First-principles data

Calculations on the reaction Mg(C5H5)2(g) → MgC5H5* + C5H5* (dissociative adsorption; MgC5H5 goes to the N atom and C5H5 to the In atom) at two bonded surface atoms (bare In and bare N) on bare InN(10-10) (1.61 nm² cell) with HSE06-D3(BJ)//r2SCAN+rVV10 (remark: r2SCAN+rVV10 missed its lab check on barriers; a higher saddle may lie on the way; the saddle covers only a later part of the step; the saddle covers only part of the step; the saddle may be that of another motion) yield a reverse barrier (from an intermediate) of 0.12 eV.
Calculations on an O vacancy near the interface of the (001) face of monoclinic HfO2 on amorphous SiO2 (0.8 Å into the monoclinic HfO2 from interface 2, total charge 0, reaction: among the atoms of the O vacancy + H2, a step that forms Hf-H) with r2SCAN (remark: one path at one site in one model; a more direct path may be much lower; a doubtful saddle; no saddle lies above both ends; not checked against measurements) yield a reverse barrier of 1.68 eV.
With r2SCAN+rVV10, we obtain for the etch step (*N)2(*NH)Si(NH2) + HF(g) → (*N)(*NH)SiF(NH2) + *NH (HF breaking the Si-N back bond (to *N)) on β-Si3N4(0001) terminated with 6.0 NH2/nm² and 6.0 NH/nm² (1.50 nm² cell) (remark: this method missed its lab check on barriers; a higher saddle may lie on the way) a reverse barrier of 1.20 eV.
With HISS, we obtain for a Si dangling bond back-bonded to three O atoms near the interface of SiO2 on Si0.5Ge0.5(001) strained to Si (3.6 Å into the amorphous SiO2 from interface 2, total charge 0, reaction: Si-H + HCl → Si-Cl + H2) (remark: one path at one site in one model; the products have a lower arrangement; not checked against measurements) a reverse barrier of 2.24 eV and a reaction energy (final less initial state) of -0.39 eV.
Calculations on a Si dangling bond (backed by three Si, a centre of the Pb family) near the interface of SiO2 layer on Si(001) (model no. 2) (1.2 Å into the Si from interface 2, total charge 0, reaction: Si-H + NH3 → Si-NH2 + H2) with r2SCAN+rVV10 (remark: one path at one site in one model; the bonds that change differ from those named; the products have a lower arrangement; not checked against measurements) yield a reverse barrier of 0.59 eV and a reaction energy (final less initial state) of 1.40 eV.
Calculations on the reaction O-H* + ZrCp(NMe2)3 → O-Zr(C5H5)(NMe2)2* + HNMe2 (first ligand exchange) on α-cristobalite SiO2(101) with 4.9 single silanols per nm² (1.63 nm² cell) with ωB97M-V//r2SCAN+rVV10 (remark: r2SCAN+rVV10 missed its lab check on barriers; a barrierless path may exist; a higher saddle may lie on the way; the saddle covers only a later part of the step; the saddle covers only part of the step) yield a reverse barrier (from the adsorbed products) of 0.39 eV.
Calculations on near-interface Si dangling bond (back bonds: 2 N, 1 O) in Si2N2O on Si(001) (3.4 Å into the amorphous Si2N2O from interface 2, total charge 0, reaction: Si• + HF → Si-F + H) with HSE06 (remark: one path at one site in one model; the released atom ends up bonded, not free; an end point may not be fully relaxed; more than one step, with one saddle converged; not checked against measurements) yield a reverse barrier of 2.25 eV.
With HISS, we obtain for an O vacancy near the interface of nitrided SiO2 on the polar faces of 4H-SiC (0.4 Å into the amorphous SiO2 from interface 1, the Si face, (0001), of 4H-SiC against nitrided SiO2, total charge 0, reaction: Si-Si + NH3 → Si-NH2 + H-Si) (remark: one path at one site in one model; an end point may not be fully relaxed; may include a change elsewhere in the stack; more than one step, with one saddle converged; not checked against measurements) a reverse barrier of 1.48 eV.
With HSE06+D3(BJ), we obtain for a regular Al–Sn bond near the a-Al2O3/SnO(001) interface (0.7 Å into the SnO from interface 1, total charge 0, reaction: Al-Sn + HF → Al-F + H-Sn) (remark: one path at one site in one model; may include a change elsewhere in the stack; more than one step, with one saddle converged; the end differs between HSE06 and r2SCAN; not checked against measurements) a reverse barrier of 1.88 eV.
Calculations on the reaction OH* + H* → H2O(g) (recombinative desorption) at an adatom and the nearest rest atom (N-H and Al-OH) on otherwise H-passivated AlN(0001) slab with the 2×2 N-adatom structure (1.00 nm² cell) with r2SCAN+rVV10 (remark: this method missed its lab check on barriers; other bonds change too; the saddle may be that of another motion) yield a reverse barrier (from the adsorbed products) of 1.18 eV and an overall barrier (largest rise from any state to a later one, desorption included) of 4.33 eV.
With ωB97M-V//r2SCAN+rVV10, we obtain for the etch step *Hf + *OH + HF(g) + H2O(g) → *Hf-F + H2O(g) + H2O(g) (HF turning OH into H2O, with H2O as the proton's relay) on aminated m-HfO2(001) with 3.8 bridging NH2 and 3.8 bridging OH per nm² (1.06 nm² cell) (remark: not checked against measurements; a barrierless path may exist; other bonds change too; the path doesn't form the gaseous product; the surface is metastable, as it has a lower form) a reverse barrier (from the adsorbed products) of 1.06 eV.
With RPBE//r2SCAN+rVV10, we obtain for the etch step (*Ge)GeF3 + *Ge-F → *Ge + *Ge + GeF4(g) (GeF4 leaving, with a neighbour's F; once the site has reacted with 2 F2) on F/Ge(110) at a coverage of one F on every top-layer Ge atom (1.36 nm² cell) (remark: r2SCAN+rVV10 missed its lab check on barriers; may include the relief of strain in an etched pit; other bonds change too) a reverse barrier (from the adsorbed products) of 0.64 eV.
With RPBE//r2SCAN+rVV10, we obtain for the reaction OH* + H* → H2O(g) (recombinative desorption) at an adatom and the nearest rest atom (N-H and Ga-OH) on otherwise H-passivated GaN(0001) slab with the 2×2 N-adatom structure (1.05 nm² cell) (remark: r2SCAN+rVV10 missed its lab check on barriers; other bonds change too; the saddle may be that of another motion) a reverse barrier (from the adsorbed products) of 2.44 eV and an overall barrier (largest rise from any state to a later one, desorption included) of 2.85 eV.
Calculations on a regular Hf-O bond near the interface of HfO2 on GaAs(110) (1.8 Å into the amorphous HfO2 from interface 1, the upper (110) face of GaAs against HfO2, total charge 0, reaction: Hf-O + H2 → Hf-H + H-O) with RPBE (remark: one path at one site in one model; the products have a lower arrangement; not checked against measurements) yield a reverse barrier of 0.23 eV.
Calculations on V_O near the Al2O3/GaAs(001) interface (As-terminated GaAs) (5.9 Å into the amorphous Al2O3 from interface 1, the upper As-terminated (001) face of GaAs against Al2O3, total charge +1, reaction: H in the O vacancy → the vacancy + H on a nearby anion) with r2SCAN (remark: one path at one site in one model; may include a change elsewhere in the stack; the products have a lower arrangement; not checked against measurements) yield a reverse barrier of 0.82 eV and a reaction energy (final less initial state) of 1.86 eV.